Calculated properties

Compound & Symmetry & System & Theory & Result \\
\hline
NaAgGaAlO$_4$ & Pc, monoclinic & - & r2SCAN+rVV10 & theoretical minimum direct band gap 2.00 eV \\
Cu$_2$TiSe$_3$ (copper titanium selenide) & Pmmn, orthorhombic & temperature: 600, bands: hse06, carriers: holes, doping: 19 & r2SCAN's bands fitted to HSE06's (with spin-orbit coupling) & input bandgap (HSE06+SOC) 1.56 eV \\